Calculated properties

Calculations on H at an interstitial site in theta-Al2O3 (charge +1, Cs symmetry, local vibrational mode: the 2nd highest of 2, a bend or wag of H across its bond to O) with HSE06 at r2SCAN's lattice yield a harmonic vibrational wavenumber of 1070 cm⁻¹. Calculations on an O atom (bonded to 3 In and 1 Ga; 2.54 Å from the defect) at interstitial H (charge +1; as a hydroxyl; nearest metals Ga at 2.4 Å, Ga at 2.5 Å, In at 2.6 Å, In at 2.6 Å and In at 2.7 Å) in a-InGaO (In:Ga = 1:1) with DFT-r2SCAN (remark: not checked against measurements; a learned potential made the glass; without the cell's charged background, about 0.2 eV higher per unit of positive charge; with the core hole its sign may differ) yield an initial-state O 1s core-level binding energy shift relative to the O average in the defect-free film of -0.54 eV and an initial-state contribution to the O 1s binding energy shift, referenced to the same atom with no defect present of -0.08 eV.